Formula; Space group; Case; Functional; Result
tetragonal TiHfN; P4/nmm; in the HfCrN lattice; PET-OMat-S (machine-learned potential); "G_VRH 123.9 GPa; E_Hill 321.9 GPa; C11 415.2 GPa; C12 260.2 GPa; C13 173.4 GPa; C33 376.4 GPa"
tetragonal CdPt6Sc; P4/mmm; -; SevenNet-l3i5 (machine-learned potential); "G_VRH 59.96 GPa; E_Hill 163.1 GPa; C11 251.9 GPa; C12 170.8 GPa; C13 164.5 GPa; C33 249.2 GPa"
trigonal Sn2PdNi2; P3m1; -; PET-OMat-S (machine-learned potential); "G_VRH 46.74 GPa; E_Hill 125.0 GPa; C11 197.9 GPa; C12 118.2 GPa; C13 73.57 GPa; C33 229.0 GPa"
orthorhombic AlCd2AgS4; Ama2; -; SevenNet-0 (machine-learned potential); "G_VRH 12.72 GPa; E_Hill 35.00 GPa; highest Γ-point phonon frequency of the simulation cell 399.0 cm-1; relative energy vs. I-42m ordering 61.95 meV atom⁻¹; Poisson's ratio from the Hill-averaged bulk and shear moduli 0.376; longitudinal sound velocity vl (polycrystalline) 3.901 km/s"
monoclinic PdGd4O7; C2/m; -; SevenNet-0 (machine-learned potential); "G_VRH 43.21 GPa; E_Hill 115.8 GPa; Poisson's ratio from the Hill-averaged bulk and shear moduli 0.341; longitudinal sound velocity vl (polycrystalline) 4.642 km/s; transverse acoustic velocity vT in polycrystalline form 2.283 km/s; Debye temperature derived from elastic moduli 315.6 K"
monoclinic Cu2InSb; P21/m; -; PET-OMat-S (machine-learned potential); "G_VRH 23.17 GPa; E_Hill 61.78 GPa; Poisson's ratio from the Hill-averaged bulk and shear moduli 0.333; longitudinal sound velocity vl (polycrystalline) 3.400 km/s; transverse acoustic velocity vT in polycrystalline form 1.700 km/s; Debye temperature derived from elastic moduli 213.4 K"
monoclinic Si7Ge5; Cm; -; PET-OMAD-S (machine-learned potential); "G_VRH 43.71 GPa; E_Hill 113.1 GPa; Poisson's ratio from the Hill-averaged bulk and shear moduli 0.294; longitudinal sound velocity vl (polycrystalline) 5.638 km/s; transverse acoustic velocity vT in polycrystalline form 3.044 km/s; Debye temperature derived from elastic moduli 398.0 K"
tetragonal CuIrTi6; I4/mmm; -; PET-MAD-S 1.6 (machine-learned potential); "G_VRH 49.53 GPa; E_Hill 130.4 GPa; C11 198.5 GPa; C12 87.87 GPa; C13 104.7 GPa; C33 117.6 GPa"